DFT results

Task: estimate the harmonic transition-state theory on r2SCAN+rVV10//rev-vdW-DF2 result for MoOF₃* dissociation to MoOF₂* + F* at the (321) surface of molybdenum (remark: the same calculation in rev-vdW-DF2 missed its lab check on barriers).
Answer: 200 °C forward rate constant, log10(k/s⁻¹) 12.5, 300 °C forward rate constant, log10(k/s⁻¹) 12.6, 400 °C forward rate constant, log10(k/s⁻¹) 12.6 and log₁₀(k_−1/s⁻¹), reverse step, per site with θ = 1 for each reacting adsorbate, T = 300 °C 5.6

Q: What does harmonic transition-state theory on rev-vdW-DF2 give for the reaction Ru(CH3C(CH2)CHC(CH2)CH2)(EtCp)* → Ru(EtCp)* + CH3C(CH2)CHC(CH2)CH2* on Ru(10-15) (remark: this method missed its lab check on barriers)?
A: The 200 °C forward rate constant, log10(k/s⁻¹) is 11.2, the 300 °C forward rate constant, log10(k/s⁻¹) is 11.5, the 400 °C forward rate constant, log10(k/s⁻¹) is 11.7 and the log₁₀(k_−1/s⁻¹), reverse step, per site with θ = 1 for each reacting adsorbate, T = 300 °C is 1.4.

Q: What does harmonic transition-state theory on optB88-vdW//rev-vdW-DF2 give for the reaction Rh(cyclo[CH2CH2CHCHCH2CHCHCH])(EtCp)* → Rh(EtCp)* + cyclo[CH2CH2CHCHCH2CHCHCH]* on Rh(211) (remark: the same calculation in rev-vdW-DF2 missed its lab check on barriers; close to its periodic image, so may depend on the cell's size; the barrier may be far too high, as the path may not begin at the reactant's lowest pose)?
A: The 200 °C forward rate constant, log10(k/s⁻¹) is 5.2, the 300 °C forward rate constant, log10(k/s⁻¹) is 6.7, the 400 °C forward rate constant, log10(k/s⁻¹) is 7.7 and the log₁₀(k_−1/s⁻¹), reverse step, per site with θ = 1 for each reacting adsorbate, T = 300 °C is -2.1.